Computed values

DFT-r2SCAN gives the (010) surface of MgZn2O3 (Cc) (ending in MgZnO2 over Zn2O2, from the bulk band edges) an electron affinity of 3.76 eV. r²SCAN+rVV10 with HSE06 band edges gives Si on the Al site (SiAl) in ordered AgAlTe1.5Se0.5 (C2) (growth conditions giving the lowest defect formation energy) (remark: further charges may be stable) a formation energy with Fermi level at valence band top (charge +1) of -0.22 eV, a formation energy with Fermi level at valence band top (charge 0) of 1.32 eV, a formation energy with Fermi level at valence band top (charge -1) of 2.78 eV and a formation energy with Fermi level at valence band top (charge -2) of 5.35 eV.